DFT results

tetragonal RhPdBi₄ (P4/mmm, #123), Pb atom occupying a Bi lattice site (PbBi), sublattice concentration 1/16 by r2SCAN+rVV10+SOC → density of states within about 0.4 eV of the Fermi energy 0.528 states/eV per atom
rhombohedral ZnW₈N₉ (R3m, #160), pair in the close arrangement by N12 (remark: doubtful: the average over energy may be far from the value at the Fermi level itself, and can even change the other way) → density of states within about 0.4 eV of the Fermi energy 0.420 states/eV per atom
monoclinic ordered HfTa₀.₂₅Nb₀.₇₅N₂ (Pm, #6), neutral antisite Ta on the Nb sublattice (TaNb) (site 3 of 3), 32-site supercell by r²SCAN → density of states within about 0.4 eV of the Fermi energy 0.250 states/eV per atom
monoclinic OsRu₂Pd₄ (C2/m, #12) by BEEF-vdW → density of states within about 0.4 eV of the Fermi energy 1.240 states/eV per atom, energy of mixing ΔE_mix (reference states: Os₃Pd₄ and Ru₃Pd₄, both in space group C2/m) -3.947 meV atom⁻¹
rhombohedral Sc₄IrNi₂Cu (R3̄m, #166), Fe atom occupying a Ni lattice site (FeNi), 12.5% Fe substitution by HSE → density of states within about 0.4 eV of the Fermi energy 0.440 states/eV per atom
trigonal Ti₁₀Sn₇ (P3̄1m, #162), vanadium atom occupying a Ti lattice site (14-fold site), sublattice concentration 1/20 by HSE → density of states within about 0.4 eV of the Fermi energy 0.571 states/eV per atom
Ta5VCN5 (P3m1), neutral C-on-N antisite (site 1 of 5), 48-atom cell by HSE → density of states within about 0.4 eV of the Fermi energy 0.286 states/eV per atom
4Ha-tantalum(IV) selenide, As atom occupying a Se lattice site (AsSe) (site 3 of 4), sublattice concentration 1/24 by vdW-DF3-opt2 → density of states within about 0.4 eV of the Fermi energy 0.680 states/eV per atom
monoclinic Co₂PtAl₄ (C2/m, #12) by r²SCAN → density of states within about 0.4 eV of the Fermi energy 0.403 states/eV per atom
RuRh2Al3 (P4/mmm), In substituting for Al (8-fold site), 1 in 12 by r²SCAN → density of states within about 0.4 eV of the Fermi energy 0.286 states/eV per atom
trigonal Hf₃Ti₂VN₆ (P3m1, #156), neutral N-site vacancy (v_{N}) (site 4 of 6), 48-site supercell by HSE (remark: doubtful: the cells may be in different spin or electronic states, so their differences needn't come from the stated change) → density of states within about 0.4 eV of the Fermi energy 0.278 states/eV per atom, total spin moment m_s of the cell 6.67 μB
cubic WCrMn₄ (F4̄3m, #216), Cu atom occupying a Cr lattice site (CuCr), sublattice concentration 1/4 by HSE (remark: doubtful: the cells may be in different spin or electronic states, so their differences needn't come from the stated change) → density of states within about 0.4 eV of the Fermi energy 0.325 states/eV per atom
MoSi2-type Ti₂Pd by vdW-DF3-opt2 → density of states within about 0.4 eV of the Fermi energy 0.791 states/eV per atom
cubic NbCo₄Ni (F4̄3m, #216), neutral antisite Nb on the Ni sublattice (NbNi), 24-site supercell by AM05 → density of states within about 0.4 eV of the Fermi energy 1.504 states/eV per atom, spin polarization near E_F -37.80 %, largest atomic spin magnetic moment 0.890 μB
trigonal SnGeSi₄ (P3m1, #156), P atom occupying a Ge lattice site (PGe) (next to 1 Ge and 3 Si), sublattice concentration 1/6 by GGA-PBEsol → density of states within about 0.4 eV of the Fermi energy 0.190 states/eV per atom
cubic NbRu₂Al (Fm3̄m, #225) by r²SCAN → density of states within about 0.4 eV of the Fermi energy 0.075 states/eV per atom
tetragonal ordered In₀.₆₂₅Ga₀.₃₇₅Te (I4/mmm, #139), neutral antisite In on the Te sublattice (InTe) (next to 1 Ga and 5 In), 32-site supercell by LDA → density of states within about 0.4 eV of the Fermi energy 0.414 states/eV per atom
TiNb5C3 (R3), neutral Nb vacancy (site 3 of 3), 36-atom cell by LDA → density of states within about 0.4 eV of the Fermi energy 0.668 states/eV per atom
orthorhombic PdSn₅ (Fmmm, #69), Bi atom occupying a Sn lattice site (BiSn) (site 1 of 3), sublattice concentration 1/20 by HSE → density of states within about 0.4 eV of the Fermi energy 0.383 states/eV per atom
monoclinic YbCuAl₂ (C2/m, #12) by HSE → density of states within about 0.4 eV of the Fermi energy 0.351 states/eV per atom
tetragonal Sr₄BiP₂ (I4̄2d, #122) by LDA → density of states within about 0.4 eV of the Fermi energy 0.769 states/eV per atom
hexagonal Zr₄ZnInC₂ (P6̄m2, #187) by GGA-PBEsol → density of states within about 0.4 eV of the Fermi energy 0.571 states/eV per atom
L12 Pt3Sn (Pm-3m), Ge substituting for Sn, 1 in 8 by rMS-RPBEl → density of states within about 0.4 eV of the Fermi energy 0.359 states/eV per atom
PtPd8As2 (P-1) by r²SCAN → density of states within about 0.4 eV of the Fermi energy 0.640 states/eV per atom